Calculated properties

a-InGaO (In:Ga = 1:5), O atom (bonded to 3 Ga at 1.83 to 1.95 Å) (the 3rd highest in coupling of 3 such), quenched structure 7, no defects; r2SCAN (remark: such values missed their lab check; a learned potential made the glass); quadrupole coupling C_Q of ¹⁷O: 4.47 MHz; field-gradient asymmetry η: 0.36
a-GaZnO (Ga:Zn = 2:1), O atom (bonded to 2 Ga and 1 Zn; 3.07 Å from the defect) at an O vacancy holding one H (charge -1; as H on metal; the missing O was bonded to 3 Ga; nearest metals Ga at 1.6 Å, Ga at 1.7 Å, Ga at 2.2 Å, Zn at 3.3 Å and Ga at 3.5 Å); HSE06 on r2SCAN geometries (remark: such values missed their lab check; a learned potential made the glass; metals trap two of the electrons); quadrupole coupling C_Q of ¹⁷O: 4.73 MHz
A-La$_{2}$O$_{3}$, La-site Sr, charge state -1; r2SCAN; Bader charge of O (mean over 3 atoms 2.4 Å from the defect's centre): -1.38 e; Bader charge of O (one atom 2.6 Å from the defect's centre): -1.38 e; Bader charge of O (mean over 2 atoms 2.8 Å from the defect's centre): -1.45 e; Bader charge of O (one atom 2.9 Å from the defect's centre): -1.45 e; Bader charge of O (one atom 3.6 Å from the defect's centre): -1.37 e; Bader charge of La (mean over 6 atoms 3.8 Å from the defect's centre): 2.07 e
reaction Hf(NH3)CpCl2* → Hf(HCl)(NH2)CpCl* on Hf/N-terminated HfN(100); optB88-vdW//rev-vdW-DF2 (remark: this method puts whole depositions too far uphill); reaction energy (each species adsorbed separately): 1.34 eV
CO on GaN(0001) carrying F at a 3:4 ratio to the top Ga atoms, intact molecule, surface coverage 0.95 nm^-2; r2SCAN+rVV10 (remark: the slab has an unscreened polarization field); net Bader charge on the adsorbate: 0.12 e; vacuum level shift on adsorption: -0.28 eV
zircon (ZrSiO$_{4}$), As interstitial; HSE06 (remark: a lower state may be missing; the host's gap may be too narrow; this method missed its lab check); transition level above valence band (+1/-1): 4.01 eV; transition level below conduction band (+1/-1): 2.44 eV; transition level above valence band (-1/-3): 5.11 eV; transition level below conduction band (-1/-3): 1.35 eV
gas-phase dissociation BMe3(thf) → BMe2(thf) + CH3, thf: tetrahydrofuran; r2SCAN-D4//ωB97X-D3(BJ) (remark: not checked against measurements); bond dissociation energy at 0 K: 3.85 eV
gaseous Si(OtBu), name: (tert-butoxo)silicon; binary-encounter-Bethe (BEB) theory on G0W0 levels//ωB97X-D3(BJ) (remark: not checked against measurements); electron energy at the peak of the ionization cross section: 70 eV
monoclinic P21/c ZrO$_{2}$ with 12.5% cation-site Eu doping and 3.12% of O sites vacant for charge compensation, no applied stress, one SQS realization with cell contents Zr$_{28}$Eu$_{4}$O$_{62}$; PBEsol (remark: not checked against measurements); shortest edge of the pseudocubic cell: 5.183 Å; middle edge of the pseudocubic cell: 5.238 Å; longest edge of the pseudocubic cell: 5.332 Å
a-InGaZnO (In:Ga:Zn = 4:1:1), In atom (with a share of the trapped electrons; neighbours O at 2.17, 2.18, 2.20 and 2.26 Å; H at 2.12 Å; nearest metal In at 2.69 Å; 1.79 Å from the defect) at an O vacancy holding one H (charge -1; as H on metal; the missing O was bonded to 4 In; nearest metals In at 1.8 Å, In at 2.1 Å, In at 2.5 Å, In at 2.5 Å and Ga at 3.4 Å); r2SCAN (remark: not checked against measurements; a learned potential made the glass; it may ionize in a larger cell; metals trap two of the electrons, and in HSE06 such forms are almost never as stable as charge +1; without the cell's charged background, about 0.2 eV higher per unit of positive charge; with the core hole its sign may differ); initial-state In 1s binding-energy shift (relative to its element's mean in the defect-free film): 0.47 eV; initial-state In 1s binding-energy shift (relative to the same atom without the defect): 0.61 eV
zinc-blende ZnSe (space group F-43m), Zn vacancy defect, lowest-energy configuration for each charge state; DD-r2SCAN (remark: not checked against measurements); lowest principal value of the elastic dipole (positive if it expands the crystal) (charge -1, Fermi level at the valence band top): -7.1 eV; middle principal value of the elastic dipole (positive if it expands the crystal) (charge -1, Fermi level at the valence band top): -2.9 eV; highest principal value of the elastic dipole (positive if it expands the crystal) (charge -1, Fermi level at the valence band top): -2.9 eV
short-circuited capacitor of tetragonal P4mm BaTiO$_{3}$ (001) between a SrO-terminated SrRuO$_{3}$(001) bottom electrode and an Ir(001) top electrode, 17 cation planes thick, ending in TiO2, cubic perovskite SrRuO3 and fcc Ir strained to fit the film, abrupt single-domain model, polarized away from the top interface, reached by spontaneous reversal from the opposite polarity, planes counted from the interface that the polarization points away from; r2SCAN+rVV10 (remark: not checked against measurements); out-of-plane polar cation-anion offset in cation plane 7: 0.13 Å; out-of-plane polar cation-anion offset in cation plane 8: 0.11 Å; out-of-plane polar cation-anion offset in cation plane 9: 0.13 Å; out-of-plane polar cation-anion offset in cation plane 10: 0.11 Å; out-of-plane polar cation-anion offset in cation plane 11: 0.13 Å; out-of-plane polar cation-anion offset in cation plane 12: 0.11 Å
a Ge vacancy near the interface of SiO2 on Si0.5Ge0.5(001) strained to Si, 9.1 Å into the Si0.5Ge0.5 from interface 2, at a site bonded to 2 Ge + 2 Si; r2SCAN (remark: one site in one model; one charge is only metastable; not converged with the cell's size; the same calculation in HSE06 missed its lab check); transition level above valence band of Si0.5Ge0.5 (0/-1): -0.06 eV
a-InGaZnO (In:Ga:Zn = 3:1:1), O atom (bonded to 2 In, 1 Ga and 1 Zn; 3.16 Å from the defect) at an O vacancy (charge +2; the missing O was bonded to 2 In and 2 Zn; nearest metals Zn at 2.2 Å, In at 2.5 Å, Zn at 2.6 Å, In at 2.7 Å and Zn at 3.6 Å); r2SCAN (remark: not checked against measurements; a learned potential made the glass; without the cell's charged background, about 0.2 eV higher per unit of positive charge; with the core hole its sign may differ); initial-state O 1s binding-energy shift (relative to its element's mean in the defect-free film): 0.39 eV; initial-state O 1s binding-energy shift (relative to the same atom without the defect): 0.14 eV
gas-phase dissociative ionization e⁻ + Ti(CH2tBu)Cl3 → Ti(CH2tBu)Cl2⁺ (rearranged) + Cl + 2 e⁻; PBE0-D3(BJ)//ωB97X-D3(BJ) (remark: not checked against measurements); thermochemical threshold energy at 0 K: 11.12 eV
monoclinic ZrO$_{2}$, Zr-site Pd, total magnetic moment 0 μB for q = 0 and 1 μB for q = -1; r2SCAN (remark: such values missed their lab check); relaxation energy (charge 0, from the geometry of charge -1): 1.02 eV; Huang Rhys factor (charge 0, from the geometry of charge -1): 19; effective phonon energy (charge 0, along the 0/-1 configuration coordinate): 48 meV; relaxation energy (charge -1, from the geometry of charge 0): 1.07 eV; Huang Rhys factor (charge -1, from the geometry of charge 0): 21; effective phonon energy (charge -1, along the 0/-1 configuration coordinate): 44 meV
the reaction Ni(Me-amd)2(g) + 2 SiH(CH3)3(g) → Ni(s) + 2 [CH3][N]1[SiH]2[N]([CH3])[C]12[CH3](g) + 3 C2H6(g), Me-amd: N,N'-dimethylacetamidinate; ωB97M-V with measured sublimation enthalpies (remark: this method missed its lab check); reaction enthalpy at 298 K: 1.28 eV
the gas-phase ligand exchange Ta((CH3)3CN)(N(CH3)2)3 + Al(CH3)3 → Ta((CH3)3CN)(N(CH3)2)2(CH3) + Al(N(CH3)2)(CH3)2; r2SCAN-D4//ωB97X-D3(BJ) (remark: not checked against measurements); reaction enthalpy at 298 K: -0.8 kJ/mol
monolayer of MoS2, then modified (S replaced by 2 O: 5.7 per nm²), recoil ejection of SO2 from the surface, surface-normal impulse toward the vacuum on all of SO$_{2}$, linked to the slab by 2 S–O bonds, its S located 0.71 Å below the uppermost atom, 1.40 nm² cell at 0 K; HSE06 on r2SCAN geometries (remark: not checked against measurements); frozen-atom removal energy (to take neutral SO2 far away with every atom frozen): 4.49 eV
α-Ga$_{2}$O$_{3}$:Ge (R-3c) with Ge_Ga on 6.25% of Ga sites, 2.6×10²¹ cm⁻³, periodic charge-neutral doping, pristine r2SCAN lattice constants, SOC not included; HSE06 on r2SCAN geometries (remark: not checked against measurements); number of free electrons per dopant: 1; theoretical band gap of the undoped host: 4.616 eV
titanium silicide (TiSi$_{2}$) (space group P6$_{2}$22), C40 crystal, shear plane (11-21), shear direction [-12-1-3], cell otherwise free to relax; r2SCAN; strain normal to the plane (at 21% shear strain): -0.7 %; strain normal to the plane (at 24.5% shear strain): 0.2 %; strain normal to the plane (at 26.2% shear strain): 0.8 %; strain normal to the plane (at 28% shear strain): 2.4 %
an As vacancy near the interface of Al2O3 on As-terminated GaAs(001), 3.6 Å into the GaAs from interface 1, the upper As-terminated (001) face of GaAs against Al2O3, at a site bonded to 4 Ga; HSE06 (remark: one site in one model; this method missed its lab check); isotropic Ga-69 hyperfine coupling of the atom with the most spin (charge state +2): 1111.5 MHz
amorphous In-Zn oxide (In:Zn = 2:1), Zn atom (bonded to 5 O; 2.93 Å from the defect) at interstitial H (charge +1; as a hydroxyl; nearest metals Zn at 2.4 Å, In at 2.5 Å, In at 2.6 Å, In at 2.7 Å and Zn at 2.8 Å); HSE06 on r2SCAN geometries (remark: such values missed their lab check; a learned potential made the glass); quadrupole coupling C_Q of ⁶⁷Zn: -11.1 MHz
vacancy-compensated Be-doped Pca2₁ ZrO$_{2}$, Be on 3.12% of cation sites and vacancies on 1.56% of O sites, (111) epitaxial film, biaxial strain of 0%, alloy modelled by one Zr$_{31}$BeO$_{63}$ SQS, spatially uniform switching via a tetragonal structure; PBEsol (remark: not checked against measurements); switching barrier: 21.0 meV per formula unit; energy of the reversed state relative to the start, with the dopants left in place: 3.3 meV per formula unit; spontaneous polarization (half the charge switched along c): 49.8 μC/cm²
wurtzite GaN with Mg on 12.5% of the cation sites and W on 4.17% of the cation sites, stress-free, one quasi-random Ga40Mg6W2N48 cell; PBEsol (remark: not checked against measurements); lattice constant a: 3.221 Å; lattice constant c: 5.203 Å
Al(CH3)2 adsorbed on Al-terminated θ-CuAl2(001) precovered with 6.8 I per nm², 1.46 nm² cell; r2SCAN+rVV10//rev-vdW-DF2 (remark: the same calculation in rev-vdW-DF2 missed its lab check on clean surfaces; it binds differently on the clean surface); change in adsorption energy from the clean surface (positive if weaker): -0.32 eV
post-reaction complex of the ligand exchange TaF$_{5}$ + GeH$_{4}$ → TaHF$_{4}$ + GeH$_{3}$F in the gas phase, spin-zero state; PBE0-D3(BJ)//ωB97X-D3(BJ) (remark: not checked against measurements); enthalpy at 298 K relative to the separated reactants: 75.1 kJ/mol
a-InGaZnO (In:Ga:Zn = 1:4:1), O atom (neighbours Ga at 1.88 Å (which has 4 O), Ga at 1.92 Å (4 O), Ga at 1.95 Å (5 O); 2.45 Å from the defect) at an O vacancy holding one H (charge -1; as H on metal; the missing O was bonded to 2 Ga and 1 Zn; nearest metals Ga at 1.3 Å, Ga at 1.7 Å, Zn at 2.1 Å, Ga at 3.0 Å and Ga at 3.5 Å); HSE06 ΔSCF on r2SCAN geometries (remark: not checked against measurements; a learned potential made the glass; metals trap two of the electrons, and in HSE06 such forms are almost never as stable as charge +1; without the cell's charged background, about 0.2 eV higher per unit of positive charge); core-level O 1s binding-energy shift (relative to its element's mean in the defect-free film): 0.66 eV
gas-phase formation of Ge(NH$_{2}$)$_{4}$ and HCl from GeCl(NH$_{2}$)$_{3}$ and NH$_{3}$ by protonolysis; r2SCAN-D4//ωB97X-D3(BJ) (remark: the same calculation in ωB97M-V missed its lab check on activation energies); transition-state enthalpy at 298 K (relative to the separated reactants, singlet path, step 1 of 2): 16.0 kJ/mol
O_i point defect near the interface of a-HfO$_{2}$ on a-In$_{3}$GaZn$_{2}$O$_{8}$, d = 0.3 Å from interface 2 (a-In$_{3}$GaZn$_{2}$O$_{8}$ side), Hf_1In_1O_1 neighbour shell at q = 0, Hf_2In_1 at q = -2; HSE06 (remark: one site in one model; the glass itself may hold the carrier; its depth differs with its charge; this method missed its lab check; includes rebonding); mass-weighted displacement ΔQ between the charge states (0/-2): 21.2 amu^½ Å
β-Si$_{3}$N$_{4}$(0001) (F: 6.0 nm⁻², NH: 6.0 nm⁻²), etch step (*N)SiF3 + HF(g) + H2O(g) → *NH + H2O(g) + SiF4(g) (HF breaking the last Si-N back bond, with H2O as the proton's relay; once the site has reacted with 2 HF), lateral cell size: 1.50 nm²; r2SCAN+rVV10; zero-point correction to the activation barrier (from the adsorbed state): -0.02 eV; zero-point correction to the transition-state energy (relative to the separated reactants): 0.14 eV; zero-point correction to the co-adsorption energy of both molecules before reaction: 0.17 eV; zero-point correction to the reaction energy (from the separated reactants to the separated products): 0.08 eV
4H-SiC (space group P63mc), Re on C's site, 4H polytype, quasi-cubic (k) C site, charge +3, Re relaxed off the site, no free-carrier scattering, 1e20 defects/cm³, averaged over directions; r2SCAN + T-matrix and Boltzmann transport (remark: this method missed its lab check on dopants that give free carriers; the defect's scattering is probably a little low); lattice thermal conductivity at 300 K (free paths limited by boundaries to 20 nm): 20.2 W/(m K); lattice thermal conductivity at 300 K (free paths limited by boundaries to 100 nm): 35.3 W/(m K); lattice thermal conductivity at 300 K (free paths limited by boundaries to 1000 nm): 49.4 W/(m K)